With HSE12s, we obtain for Sc2PtSn (#11) (remark: doubtful: the average over energy may be far from the value at the Fermi level itself, and can even change the other way) a density of states within about 0.4 eV of the Fermi energy of 0.230 states/eV per atom.
With revTPSS, we obtain for Zn2SnSe2S2 (#3) an atomic volume of 23.4 A^3/atom.
Calculations on the (101) Mg2Y3Sc surface (#123) (13.9 Å film) with r2SCAN+SOC (remark: doubtful: the cells may differ in a second way, such as a distortion that only some of them made, so their differences needn't come from the stated change) yield an E_vac − E_F of 3.26 eV.
With DFT (PBEsol), we obtain for Ti2PtSi2 (#127) a density of states within about 0.4 eV of the Fermi energy of 0.604 states/eV per atom, a modulus of rigidity (Hill average) of 105.3 GPa, a Young's modulus E in the Hill approximation of 265.1 GPa, an elastic modulus C11 of 343.3 GPa, an elastic modulus C12 of 131.9 GPa and an elastic modulus C13 of 125.6 GPa.
Calculations on Br substituting for Te in Cd7S3Se2Te2 (Imm2) (1 in 4) with hybrid DFT (HSE06) yield a substitution energy E_sub of 0.51 eV.
With MACE-MPA-0 (machine-learned potential), we obtain for HfZr3Ti4Mn4Ru4 (#215) an atomic volume of 15.6 A^3/atom.
Calculations on the (11-20) FrLuS2 surface (#166) (7.9 Å film) with hybrid DFT (HSE06) yield a surface energy of 0.44 J m⁻².
With hybrid DFT (HSE06), we obtain for the (100) BaGa2Ge2 surface (#139) (13.4 Å film) an E_vac − E_F of 3.83 eV.
Calculations on Ag4Al7 (#12) with SevenNet-l3i5 (machine-learned potential) yield an E_f of -0.03 eV/atom.
With DFT (r2SCAN), we obtain for a neutral vacancy on the Ti sublattice in AgCrTiS4 (#10) (28-atom cell) an avg. 1NN radial relaxation around the defect (+ outward, − inward) of -0.039 Å and a maximum host-atom displacement of 0.681 Å.
Calculations on pyrochlore lutetium stannate with hybrid DFT (HSE06) yield a photon energy at which the absorption coefficient reaches 10 μm⁻¹ of 5.863 eV, an optical reflectivity at a wavelength of 589 nm of 10.46 %, a n(589 nm) of 1.956, an optical extinction coefficient at a wavelength of 589 nm of 0.000, a n(193 nm) of 2.469 and an optical extinction coefficient at a wavelength of 193 nm of 0.389.
With r2SCAN+SOC, we obtain for Pd2Cu2Sn (C2/m) (remark: doubtful: it includes the strain energy of another functional's geometry) an E_f of -0.24 eV/atom.
Calculations on Sc2In2Al3N7 (#8) with PET-MAD-S 1.6+D3(BJ) (machine-learned potential) yield an E_f of -1.19 eV/atom.
Calculations on the (001) VMo4 surface (#12) (8.0 Å film) with HSE03 yield an E_vac − E_F of 3.98 eV.
Calculations on a neutral vacancy on the Hg sublattice (site 2 of 2) in PbCd2Hg2Se5 (#1) (30-atom cell, from the pure elements) with hybrid DFT (HSE06) (remark: doubtful: it includes the strain energy of another functional's geometry) yield an E_f of 1.84 eV.
With hybrid DFT (HSE06), we obtain for neutral Ta on the Sn site in Ta2V3Sn (#194) (36-atom cell) a density of states within about 0.4 eV of the Fermi energy of 0.757 states/eV per atom.